| formula | symmetry | system | theory | ordering energy from a machine-learning potential, with cells relaxed by the potential rather than by DFT [meV/atom] |
|---|---|---|---|---|
| Zr3Si2As4 | P4/nmm | pair: As Si | a learned potential, in random cells that it relaxed and DFT didn't | 90 |